Calculated properties

[r²SCAN] MgCdZnSe3 [P1, #1]: hole effective mass (harmonic mean over directions) = 0.368 m_0, highest Γ-point phonon frequency of the simulation cell = 292.2 cm^-1, alloy formation enthalpy from the Cc parent compounds Mg2ZnSe3 and Cd2ZnSe3 = 0.262 meV/atom
[PBEsol] Li2MgZnN2 [R3m, #160], shear strain of +4.5% between the [11-20] and [1-100] directions: lowest optical phonon frequency at Γ (imaginary shown as negative) = 193.1 cm^-1, average electronic part of the relative permittivity = 5.960, long-wavelength index of refraction (isotropic average) = 2.441
[r²SCAN] MgZnS2 [P3m1, #156], biaxial ε∥ = +1.2%, (0001) plane: (0001) out-of-plane strain = -0.896 %
[r2SCAN+SOC] Sn4SSeTe2 [Pmm2, #25]: atomic volume = 29.7 Å^3/atom